Calculated properties

Crystal, Symmetry, Functional, avg. Bader charge (Co) [e], avg. Bader charge (P) [e]
CoP2 (cobalt phosphide), Pnnm, DFT (r2SCAN), 0.22, -0.11